When the monoclinic Fe2Co5(1 0 0) surface in C2/m, monoclinic (thickness t = 12.2 Å) is calculated with PBEsol, the electron work function is 4.55 eV. When the trigonal CdHgBe2S4(11-20) surface in P3m1, trigonal (thickness t = 3.7 Å) is calculated with PBE+D3(BJ) (remark: doubtful: it includes the strain energy of another functional's geometry), the γ_surf is 0.42 J/m². We ran r²SCAN on the (010) surface of Al2In2BP5 in Cm (7.7 Å film) and found that its electron affinity is 4.14 eV. We ran PBE on the neutral Va(Te) defect (6-fold site) in a sheet of Bi2Te3 (35-atom supercell, Bi-rich conditions) (remark: doubtful: it includes the strain energy of another functional's geometry) and found that its E_f is 1.47 eV.